Simulation summary

AlCl3(ads) → AlCl2(ads) + Cl(ads) on Al-terminated NiAl(100) by rev-vdW-DF2 -> breaking Al-Cl bond distance at the TS 3.29 Å, imaginary frequency of the transition state (magnitude, rigid slab) 82 cm-1, q_ads(TS), net Bader charge -1.58 e, ZPVE correction to the forward barrier height -0.02 eV
AlCl3* → AlCl2* + Cl* on Al/Co-terminated CoAl(110) with 3.3 preadsorbed CH2CHCH2 per nm², A = 0.91 nm² by rev-vdW-DF2 (remark: the barrier may be too high, as the path starts above the reactants' lowest state; the saddle has no imaginary mode on a rigid slab; the layer rearranges into a higher form than its reference, and a lower one may exist) -> breaking Al-Cl bond distance at the TS 3.24 Å, q_ads(TS), net Bader charge -0.12 e, ZPVE correction to the forward barrier height -0.01 eV
elementary step Al(CH3)2Cl* → Al(CH3)2* + Cl* on IrAl(110) (Al/Ir termination, F precoverage 9.8 nm⁻²), A = 1.02 nm² by rev-vdW-DF2 (remark: the layer has a lower arrangement that the search missed; the saddle has no imaginary mode on a rigid slab; the surface itself rearranges; the layer rearranges into a higher form than its reference, and a lower one may exist; the search may have missed a lower arrangement of the layer; may include a further rebuilding of the surface) -> breaking Al-Cl bond distance at the TS 3.54 Å, q_ads(TS), net Bader charge 0.87 e, ZPVE correction to the forward barrier height 0.01 eV
the reaction Al(CH3)Cl* → Al(CH3)* + Cl* on Al-terminated Ni2Al3(10-11) by rev-vdW-DF2 -> breaking Al-Cl bond distance at the TS 2.71 Å, imaginary frequency of the transition state (magnitude, rigid slab) 35 cm-1, q_ads(TS), net Bader charge -0.46 e, ZPVE correction to the forward barrier height -0.01 eV